Calculated properties

Formula & Symmetry & System & experiment & Functional & Calculated Eg [eV] \\
\hline
Al6TeSe2S3 & Cm & - & - & HSE06@PBE & 1.9 \\
Ga8Te2Se5S & No. 156 & - & - & DFT-LDA & 0.3 \\
Ba3Zr2TiO9 & No. 123 & - & - & r²SCAN & 2.2 \\
Mg2ZnO3 & P3m1 & -2.4% biaxial strain in the (0001) plane & - & r²SCAN & 2.5 \\
BaSrPt10 & No. 191 & ε_biax = +2% in the (0001) plane & - & GGA-PBEsol & 0.0 \\
BaSrBi4O12 & No. 10 & lattice parameters set to BaSrSb4O12 values & - & PBE0@PBE & 4.1 \\
zinc blende AlP & - & ε_biax = +1% in the (111) plane & unstrained AlP (F-43m): band gap 2.45 eV (300 K, indirect) & r²SCAN & 1.8 \\
LuLaTe6 & - & sheet, both in-plane lattice constants changed by +1.5% & - & GGA-PBE & 0.0 \\